Simulation summary

r2SCAN+rVV10 predicts that the reaction C4H12NSi* + H2 → C4H13NSi + H* at a full inhibitor layer of bis(dimethylamino)dimethylsilane (bound by SiMe2(NMe2)2 + H* → SiC4H12N* + C2H7N; 1.9 per nm²) on disordered RuO2 layer on Ru(0001), with 3.8 OH per nm² (a model of ruthenium's native oxide) (1.57 nm² cell) (remark: one patch of a glass that a learned potential made; the reference surface relaxed to a lower form) has a d_TS(Si–H) of the bond formed in the reaction of 1.74 angstrom, a d_TS(H–O) of the bond formed in the reaction of 1.19 angstrom, a H-H distance at the transition state, for a bond that the reaction breaks of 1.05 angstrom, a Si–O separation at the saddle point for the bond that breaks of 1.86 angstrom and a lower bound for the imaginary normal-mode frequency of the first-order saddle point of 1276 1/cm.